Compound  Space group  Case  Theory  Result  measured
triclinic C12H14N4O6Zn  P-1  at a pressure of 1 GPa  PET-OMAD-S+D3(BJ) (machine-learned potential)  lowest optical phonon frequency at Γ (imaginary shown as negative) 34.55 cm-1  -
orthorhombic OF2  Pnma  at a pressure of 4 GPa  HSE06+D3(BJ)  calculated smallest direct gap 5.150 eV  -
In5As3S3  Pmm2  -  r2SCAN meta-GGA  directional harmonic mean hole mass ⟨1/mh*⟩⁻¹ 0.195 m_e  -
trigonal Cs2MnF6  P-3m1  +2% (0001) biaxial strain  DFT-LDA  cell volume per atom 16.4 Å³ per atom  -
tetragonal Au4Si  I4/m  -  HSE06 hybrid DFT  cell volume per atom 17.2 Å³ per atom  -
Ti3MoCo2Si2Ge  Pm  -  HSE06 hybrid DFT  calculated E_gap 0.00 eV  -
monoclinic NbSTe  Cm  at a pressure of 1.5 GPa  HSE06 hybrid DFT  calculated E_gap 0.00 eV  -
orthorhombic B4N3Sb  Amm2  -  GFN1-xTB (tight binding)  mean density of states in a window of roughly ±0.2 eV centred on EF 0.200 states/eV per atom  -
wurtzite CdSe  P63mc  +6.75% shear strain between [11-20] and [0001]  r2SCAN meta-GGA  directional harmonic mean hole mass ⟨1/mh*⟩⁻¹ 0.275 m_e; strain energy Es 5.263 meV per atom; shear stress component 0.865 GPa  unstrained CdSe (P63mc): hole mass 0.6 m_e (density-of-states)
Cr2FeGaN  P4/mmm  -  DFT-LDA  lowest optical phonon frequency at Γ (imaginary shown as negative) 68.57 cm-1  -
monoclinic Ba2LaNbO6  C2/m  -  HSE06 hybrid DFT  calculated smallest direct gap 4.753 eV  -
rhombohedral Al4ZrTi2O12  R-3  uniaxial [11-20] strain of +1.5%  r2SCAN meta-GGA  unit-cell parameter a 4.881 angstrom; c-axis lattice parameter 26.89 angstrom; density ρ 4.328 g/cm³; average nearest-neighbour interatomic distance 1.874 angstrom; minimum first-shell distance around Zr 2.113 angstrom; longest Zr bond length in the first coordination shell 2.120 angstrom  -